DFT results

amorphous HfO2 bearing 6.7 OH groups per square nanometer, F atom (bonded to S, and to Hf of the surface) of intact adsorbed SF4, adsorbed at an areal density of 0.84/nm² by HSE06 ΔSCF on r2SCAN+rVV10 geometries (remark: its lab check passed, but had no case like this; one small patch, and a learned potential made the glass) -> binding energy Eb of the fluorine 1s level with respect to the vacuum level of the surface without adsorbates (calibrated to one measured line) 690.05 eV